Simulation summary

V3Ni (Pm-3n), Ti substituting for V, 1 in 24; r²SCAN; average DOS within approximately ±0.4 eV of the Fermi level 1.227 states/eV per atom
Cs2PdTe2 (cesium palladium telluride) (#71); HSE; theoretical smallest direct gap 2.083 eV
Mg5Ag6Pb intermetallic (#12); r²SCAN; average DOS within approximately ±0.4 eV of the Fermi level 0.257 states/eV per atom
Rb2MgClBr3 (#71); HSE12+SOC (remark: doubtful); m_h* (harmonic average over directions) 2.466 m_0
TaMoS3Te (#44), V_S⁰ center (site 2 of 3), 24-atom supercell, elemental reference states; rVV10; formation enthalpy 3.25 eV
Hg2ZnTe3 (mercury zinc telluride) (#119); GGA-PBEsol; B_0 44 GPa
PtNi4Cu4 intermetallic (#139), (100) surface plane, film 7.6 angstroms in thickness; LDA; average DOS within approximately ±0.2 eV of the Fermi level 1.262 states/eV per atom; spin polarisation of the electronic states near the Fermi level -53.36 %; maximum local spin moment 0.565 μB
VPd3 intermetallic (#194), Pt_Pd center, 1 out of 18; optB86b-vdW; average DOS within approximately ±0.4 eV of the Fermi level 0.956 states/eV per atom; spin polarisation of the electronic states near the Fermi level 47.25 %; total spin moment per cell 6.498 μB; maximum local spin moment 1.000 μB
ZnTe (zinc telluride), Mn_Zn center, 1 out of 16; r²SCAN; lattice constant a 6.128 Å; avg. dopant–NN distance (4 neighbors) 2.714 Å; volumetric strain based on volume per atom 0.688 %
CaIrP (calcium iridium phosphide), (100)-oriented film, thickness: approx. 8 Å, indexing: ordered cell, substitution: Ba for outermost Ca; HSE; theoretical band gap 0.00 eV
FePd3Cu intermetallic (#63), (100) surface plane, film 7.8 angstroms in thickness; HSE (remark: doubtful: it includes the strain energy of another functional's geometry); surface energy 1.55 J/m^2
Ni6In2N (Fm-3m); HSE; average DOS within approximately ±0.2 eV of the Fermi level 0.242 states/eV per atom
Bi2OS2 (#12); r2SCAN+rVV10 (remark: doubtful); m_h* (harmonic average over directions) 0.860 m_0
Ta5Si3 (tantalum silicide) (#69), Cd_Ta center (4-fold site), 1 out of 20; GGA-PBEsol; average DOS within approximately ±0.4 eV of the Fermi level 0.383 states/eV per atom
LaPt intermetallic (#225), (110) surface plane, film 8.4 angstroms in thickness; r²SCAN; surface energy 1.06 J/m^2
Hf4ZnGa intermetallic (#124), Si_Ga center, 1 out of 4; r²SCAN; lattice constant a 6.714 Å; c-axis lattice parameter 5.147 Å; avg. dopant–NN distance (10 neighbors) 2.772 Å; volumetric strain based on volume per atom -0.528 %